{"compound": "Ge4SeTe3", "space_group": "Pmc21", "method": "DFT-LDA", "harmonic mean of the directional hole effective masses [m_e]": 0.110}
{"compound": "Fe2As2N3Br3", "space_group": "P1", "method": "hybrid DFT (HSE06)", "remark": "doubtful", "harmonic mean of the directional hole effective masses [m_e]": 0.777}